| compound | system | functional | remark | vertical photodetachment energy of the anion [eV] |
|---|---|---|---|---|
| gaseous Ru(NH2)2 | name: diamidoruthenium | PBE0-D3(BJ)//ωB97X-D3(BJ) | not checked against measurements; a structure keeps a stray imaginary mode | 1.00 |